Computed values

compound	space group	case	functional	length of the defect's H-H bond [Å]
corundum (alumina)	-	hydrogen interstitial paired with the hydrogen interstitial, q = 0, point group Ci	HSE06 at r2SCAN's lattice	0.716
monoclinic ZrO2	P21/c	interstitial H next to interstitial H, charge 0, C1 symmetry	HSE06 at r2SCAN's lattice	0.747